r2SCAN gives Y4BiSb3 (space group Cmmm) (at 1 GPa) a lattice parameter a of 8.782 Å, a b lattice parameter of 12.41 Å, a unit-cell edge length c of 4.385 Å, a density of 6.461 g cm⁻³, a mean distance to the closest neighbouring atom of 3.093 Å and a minimum first-shell coordination distance d_min of Sb of 3.083 Å. SG4 gives PbCd5Se4Te2 (space group P3m1) a me* of 0.17 m_0. SOGGA gives WMo2Se4Te2 (space group P3m1) (uniaxial strain ∥ [11-20]: +1.2%) a hole effective mass (harmonic mean over directions) of 0.640 m_0. PBEsol gives Rb2PbHfSe4 (space group P1) an average volume per atom of 29.5 Å³/atom. HSEsol predicts that CsTlLi2Br4 (space group I-42m) (remark: doubtful) has a me* of 0.51 m_0. PET-OMat-S (machine-learned potential) predicts that MnV2Te4 (space group Cm) (remark: doubtful: it relaxed to a cell whose proportions differ from the given one's by over 8%) has an average volume per atom of 24.7 Å³/atom. vdW-DF-cx gives HgMgSeTe (space group R3m) a softest optical mode frequency at q = 0 (negative if unstable) of 18.74 cm-1. SevenNet-l3i5 (machine-learned potential) gives Mn2Fe3Pt2Ni (space group Pmm2) (remark: not the ground state) an average volume per atom of 12.3 Å³/atom. r2SCAN gives MgNiGa (space group I4mm) (on the lattice of MgPdGa) a bulk modulus B of 53 GPa. r2SCAN predicts that CdGa2O4 (space group R3m) has an elastic stiffness coefficient c33 of 299.3 GPa, an elastic stiffness coefficient c44 of 41.89 GPa, a Poisson's ratio (Voigt–Reuss–Hill average) of 0.367, an aggregate compressional wave velocity VP of 6.119 km s⁻¹, a transverse wave speed cT in a polycrystalline solid of 2.800 km s⁻¹ and a Debye temperature from elastic wave velocities of 417.0 K. PBEsol predicts that MnPd (space group P4/mmm) (at 6 GPa) (remark: not the ground state) has a theoretical VBM–CBM gap of 0.00 eV. HISS predicts that Ba2PtAl (space group R3m) has an average volume per atom of 39.0 Å³/atom.